Crystal	Space group	Case	Method	Remark	Result
AlN(10-10) fully covered by NH2 on the top Al sites and H on the top N sites, one per site	-	reaction N-H* + AlCl3 → N-AlCl2* + HCl (first ligand exchange), 0.93 nm² surface cell	transition-state theory on r²SCAN+rVV10	this method missed its lab check on barriers; the products lie above the transition state	log10(k/s⁻¹) from the adsorbed state at 100 °C 4.2; log10(k/s⁻¹) from the adsorbed state at 200 °C 6.0; log10(k/s⁻¹) from the adsorbed state at 300 °C 7.2; log10(k/s⁻¹) from the adsorbed state at 400 °C 8.1
GeTe (germanium telluride)	R3m	polar rhombohedral structure, in tension along [0001], other stresses relaxed	RPBE	not checked against measurements; the functionals may not fail in the same way	engineering strain corresponding to the ideal tensile strength 8.8 %
gaseous Al(MeCp)(CH3)2	-	-	PBE0-D3(BJ)	-	dipole moment (magnitude) 1.23 D; E_HOMO -6.07 eV; computed HOMO–LUMO energy gap 5.72 eV; ZPE 479.1 kJ mol⁻¹; standard entropy S° at 298 K 443 J/(mol K)
single Mn atom on freestanding monolayer h-BN with one B vacancy	-	-	rev-vdW-DF2 on r²SCAN+rVV10 geometries	not checked against measurements; leaving the opening costs more	ΔE‡ for passage through the sheet, relative to the landing site 0.75 eV
Cl-substituted H:Si(100)-(2×1) (5.1 Cl/nm² replacing H, originally one H per dimer atom)	-	recoil ejection of Cl from the surface, T = 0 K, cell area A = 1.18 nm², E_recoil = 5.07 eV, outward and ⊥ surface, outermost Cl bound to 1 surface Si, single trajectory	r²SCAN molecular dynamics	-	Cl rise (t = 10.16 fs) 0.51 angstrom; Cl rise (t = 22.5 fs) 1.04 angstrom; Cl rise (t = 37.9 fs) 1.56 angstrom; Cl rise (t = 55.5 fs) 2.02 angstrom; Cl rise (t = 81.9 fs) 2.53 angstrom
gas-phase reaction RuO2 → RuO + O	-	-	a collision-limit estimate on PBE0-D3(BJ) with Lindemann falloff	not checked against measurements; spin-orbit coupling is treated only roughly; the products need a change of spin	log10 of the upper limit to the rate constant in s⁻¹ at 300 °C in 100 Pa of N2 -34.6
amorphous SiO2 surface bearing 4.1 OH groups per nm²	-	MoO2Cl2 adsorbed on a full inhibitor layer of pivalic acid (bound by tBuCOOH + OH* → C5H9O2* + H2O; 2.8 per nm²), at a gas pressure of 10 Pa, in a 1.45 nm² simulation cell	transition-state theory on r²SCAN+rVV10	not checked against measurements; one patch of a glass that a learned potential made; the slab has a lower form; with estimated vibrations	log10 of the equilibrium site occupancy (fraction of sites) by the intact molecule at 400 °C, neglecting reactions -8.8
aqueous-phase [La(HO2)3(H2O)3]	-	roughly tricapped trigonal prismatic, singlet, ligand bound by 3 O and 3 OH, protonated at coordinated O ×3; ligand, in any protonation state: peroxide	B3LYP-D4/C-PCM with 12 explicit outer waters	-	average La–O(ligand) bond length 2.486 angstrom; mean bond length from La to the ligand's OH 2.660 Å; average lanthanum–water bond length 2.681 angstrom; number of H-bonds donated by the solute to the outer waters 9; count of accepted hydrogen bonds from outer-sphere water 9
H2 adsorbed on Ru(0001) precovered with 1.3 dmbd per nm²	-	1.59 nm² cell, dmbd: 2,3-dimethylbutadiene	rev-vdW-DF2	-	adsorbate net charge from Bader charge analysis -0.09 e; adsorption-induced work function change -0.07 eV; highest harmonic vibrational frequency of the adsorbate 2107 cm^-1
a-Ga2O3	-	O atom (neighbours Ga at 1.88 Å (which has 5 O), Ga at 1.91 Å (5 O), Ga at 1.99 Å (5 O)), non-defective cell, melt-quench realization 1	HSE06 ΔSCF on r²SCAN geometries	not checked against measurements; a learned potential made the glass	ΔEB(O 1s) with respect to the pristine-film O average -0.91 eV
aqueous-phase reaction of HF2⁻ with Si(SiH3)2(OH)-SiH3 (Si cluster model) that breaks the Si-Si bond	-	3 additional explicit water molecules, 1 M etchant, associative mechanism	r²SCAN-D4/SMD//B3LYP-D4	this method missed its lab check; no saddle was found, so a constrained structure stands in for it	relative Gibbs energy of TS2 (Si-Si cleavage, 25 °C, separated reactants = 0) 75.0 kJ mol⁻¹
acidic Si–O hydrolysis (cluster: Si(OSiH3)(OH)2-OSiH3, model for: SiO2, etchant: aq. H3O⁺)	-	associative pathway, second alternative to the lowest one located, 3 additional explicit waters, etchant concentration 1 mol/L	DLPNO-CCSD(T)/CBS//B3LYP-D4 plus ωB97M-V/SMD solvation	this method missed its lab check; probably too high, as the hydronium must stay beside the bond	largest free energy barrier at 25 °C measured from the reactants or any preceding minimum 104.1 kJ mol⁻¹
NH2/NH-terminated amorphous Si3N4 (4.3 NH2/nm², 4.3 NH/nm²)	-	reaction [C6H4N3]* + MoO2Cl2 → Cl* + [C6H4N3]MoO2Cl at a full inhibitor layer of benzotriazole (bound by benzotriazole + NH2* → C6H4N3* + NH3; 3.4 per nm²), at a gas pressure of 10 Pa, in a 1.16 nm² simulation cell	transition-state theory on optB88-vdW//r²SCAN+rVV10	not checked against measurements; an unconfirmed saddle; its edge-sharing tetrahedra may be unusually reactive; one patch of a glass that a learned potential made; the slab has a lower form; with estimated vibrations	log10(r_net / s⁻¹) per site at 250 °C, competing reactions neglected -6.6; log10(r_net / s⁻¹) per site at 400 °C, competing reactions neglected -5.3; log10(r_net / s⁻¹) per site at 550 °C, competing reactions neglected -4.4
cubic diamond (carbon)	-	iron interstitial (Fe_{i}), defects of charge -2 at 1 × 10²⁰ cm⁻³, no scattering by free electrons or holes	HSE06 (partly with r²SCAN force constants) + T-matrix and Boltzmann transport	the same calculation in r2SCAN missed its lab check on dopants that give free carriers; from a small supercell, whose images affect the defect strongly	average phonon-defect scattering rate at 4 THz 2.1 ns⁻¹; average phonon-defect scattering rate at 6 THz 19 ns⁻¹; average phonon-defect scattering rate at 8 THz 310 ns⁻¹; average phonon-defect scattering rate at 12 THz 290 ns⁻¹; average phonon-defect scattering rate at 16 THz 250 ns⁻¹; average phonon-defect scattering rate at 24 THz 210 ns⁻¹
gas-phase reaction Ti(NEt2)4 + H2 → TiH(NEt2)3 + HNEt2	-	-	PBE0-D3(BJ)	not checked against measurements	ΔH_rxn at 298 K 71.7 kJ mol⁻¹; reaction entropy at a temperature of 298 K and a pressure of 1 bar 70 J/(mol K)
the reaction CH3NH2* → CH3* + NH2* on Si-terminated IrSi(011) (axes b < a < c)	-	-	harmonic transition-state theory on RPBE//rev-vdW-DF2	-	lg(k_fwd/s⁻¹) at 200 °C -6.6; lg(k_fwd/s⁻¹) at 300 °C -3.1; lg(k_fwd/s⁻¹) at 400 °C -0.7; base-10 logarithm of the per-site reverse rate constant in s⁻¹ at 300 °C and unit coverages -11.7; reactive sticking coefficient at 300 °C (log10) -12.5